First-principles data

Crystal	Case	Theory	Remark	Bader effective charge of copper in the ground state [e]	Bader charge on Cu in the core-hole state, including the charge of the hole [e]	Range (max − min) of Cu 2p3/2 shifts over like atoms in the initial-state approximation [eV]
bare Cu(111)	surface Cu atom (bonded to 9 Cu, and to Cu of the adsorbate; level with the adsorbate-free surface's top heavy atom; one of 3 alike) beside the adsorbed product of the step Cu(acac)2 → Cu(acac)* + acac*, coverage 1.14 per nm²	r²SCAN on r²SCAN+rVV10 geometries	the product may have lower forms	-0.01	0.48	0.13